DFT results

Cu₂SnS₂Cl₂ (R3̄m, no. 166) was studied in r²SCAN, where its magnetic moment per atom equals 0.00 μ_B/atom. magnesium thioaluminate (Imma, no. 74) was studied in GGA-PBEsol, where its ρ equals 2.66 g/cc and its formation energy ΔE_cp relative to the most competing phases equals 43 meV per atom. CaHfF₆ (Fm3̄m, no. 225) was studied in HSE06, where its calculated E_gap equals 9.53 eV. Cr₂PN₃ (Cmc2₁, no. 36) was studied in r²SCAN, where its formation energy from the elements equals -0.50 eV per atom.